{"compound": "In3Ag4MgBa2", "space_group": "P-4m2", "method": "r²SCAN", "real part of the relative permittivity at 633 nm": -9.9, "imaginary part of the dielectric function at 633 nm": 14}
{"compound": "Al3Zn6Ag", "space_group": "P-3m1", "method": "r²SCAN", "real part of the relative permittivity at 633 nm": -38, "imaginary part of the dielectric function at 633 nm": 27}
{"compound": "Mn4NiIrAl2", "space_group": "P-4m2", "method": "r²SCAN", "real part of the relative permittivity at 633 nm": 3.9, "imaginary part of the dielectric function at 633 nm": 18}
{"compound": "LaBa3Te4", "space_group": "Cmmm", "method": "r2SCAN+rVV10", "real part of the relative permittivity at 633 nm": 4.6, "imaginary part of the dielectric function at 633 nm": 0.38}
{"compound": "CaPtZn2", "space_group": "Cmcm", "method": "r²SCAN", "real part of the relative permittivity at 633 nm": -13, "imaginary part of the dielectric function at 633 nm": 18}
{"compound": "Sn3IrRh2Y3", "space_group": "P-62m", "method": "r²SCAN", "real part of the relative permittivity at 633 nm": 7.5, "imaginary part of the dielectric function at 633 nm": 16}
{"compound": "WNiB2", "space_group": "Pnma", "method": "r²SCAN", "real part of the relative permittivity at 633 nm": -0.49, "imaginary part of the dielectric function at 633 nm": 22}
{"compound": "Ga4LaSr", "space_group": "Immm", "method": "r²SCAN", "real part of the relative permittivity at 633 nm": 0.36, "imaginary part of the dielectric function at 633 nm": 13}
{"compound": "AgCu4Pd15", "space_group": "P4/mmm", "method": "r²SCAN", "real part of the relative permittivity at 633 nm": -13, "imaginary part of the dielectric function at 633 nm": 18}
{"compound": "SnZn3Sr2Ge4", "space_group": "P-4m2", "method": "r²SCAN", "real part of the relative permittivity at 633 nm": 3.6, "imaginary part of the dielectric function at 633 nm": 21}
{"compound": "GaRh2Sc2", "space_group": "Immm", "method": "r²SCAN", "real part of the relative permittivity at 633 nm": 5.2, "imaginary part of the dielectric function at 633 nm": 15}
{"compound": "Sn8RhCa4", "space_group": "Pmm2", "method": "r²SCAN", "real part of the relative permittivity at 633 nm": -13, "imaginary part of the dielectric function at 633 nm": 14}
{"compound": "Sr2NiPd3Ga4", "space_group": "P-4m2", "method": "r²SCAN", "real part of the relative permittivity at 633 nm": -11, "imaginary part of the dielectric function at 633 nm": 12}
{"compound": "CuHf2LaP4", "space_group": "Cmcm", "method": "r²SCAN", "real part of the relative permittivity at 633 nm": 17, "imaginary part of the dielectric function at 633 nm": 20}
{"compound": "YAuIn5", "space_group": "P4/mmm", "method": "r²SCAN", "real part of the relative permittivity at 633 nm": -14, "imaginary part of the dielectric function at 633 nm": 27}
{"compound": "In2Zn9Ca3", "space_group": "Immm", "method": "r²SCAN", "real part of the relative permittivity at 633 nm": -15, "imaginary part of the dielectric function at 633 nm": 23}